Calculated properties

Crystal	Symmetry	Method	r²SCAN maximum phonon frequency ω<sub>max</sub> [1/cm]	r2SCAN minimum phonon frequency ω<sub>min</sub> over cell-doubling modes (< 0 if imaginary) [1/cm]	Ratio of upper to lower edge energy of the lowest-energy phonon gap with the r2SCAN meta-GGA (taken as 1 if gapless)	Volumetric heat capacity at 298 K in the harmonic approximation (r2SCAN) [MJ/(m³·K)]
Zr<sub>9</sub>C<sub>2</sub>N<sub>4</sub>	P-3c1	r2SCAN, harmonic	575	41	1.32	2.307